Simulation summary

## Bi2 Hf1 Mg1 O6 (R3, No. 146), +1.5% [11-20]/[0001] shear strain
BLYP results
computed E_g^dir: 3.478 eV

## In1 Pt1 Zn1 (F-43m, No. 216)
PBEsol results
E_form: -0.4 eV/atom

## Ba2TiSnSe6 (Fm-3m)
HSE06 results
polycrystalline longitudinal elastic wave velocity v_l: 4.019 km s⁻¹
transverse wave speed c_T in a polycrystalline solid: 2.108 km s⁻¹
θ_D from elastic constants: 232.2 K

## InGa3P2Sb2 (P3m1), -1.5% biaxial strain in the (0001) plane
HSE06 results
strain energy per atom: 5.404 meV per atom
average in-plane normal stress (+ tensile, − compressive): -2.285 GPa

## KMgRhH6 (F-43m)
PBEsol results
remark: doubtful: two programs disagree under PBEsol
orientationally averaged effective hole mass (harmonic average): 1.784 m0

## Cu1 La1 Mg1 P2 (P3m1, No. 156)
LDA results
remark: doubtful
low-frequency dielectric constant: 22

## Au1 Ca1 Cu1 Sr1 (Amm2, No. 38)
LDA results
E_form: -0.5 eV/atom

## Cs2PbZnF6 (Fm-3m)
LAK results
computed E_g: 4.9 eV

## Al1 Pt5 (Cmmm, No. 65)
r²SCAN results
electronic density of states near the Fermi level (within about 0.2 eV): 0.774 states/eV per atom

## Al5 Pt4 Rh1 (P4/mmm, No. 123)
LAK results
E_form: -1.0 eV/atom

## Cl6 Li1 Na2 Rh1 (R3, No. 146), uniaxial strain ∥ [0001]: +0.8%
r2SCAN+rVV10+SOC results
computed E_g^dir: 2.262 eV

## ZrV2C2 (Immm)
HSE06 results
E_form: -0.8 eV/atom